Q: What does PBEsol with a finer k-mesh on r2SCAN+rVV10 geometries give for the Mo(110)/w-Al₀.₆₇Sc₀.₃₃N(0001)/Mo(110) capacitor in short circuit (8 cation planes thick, ordered alloy with zigzag chains of the rarer cation, bcc Mo strained to fit the film, abrupt single-domain model, polarized from bottom to top, with one N moved from the film's outermost layer into the electrode at the bottom interface, one per 83 Å², neutral cell) (remark: not checked against measurements; includes a change in the film far from the defect; includes a slide or shear of the stack)?
A: The net energy of relocating that N atom into the electrode is 1.13 eV.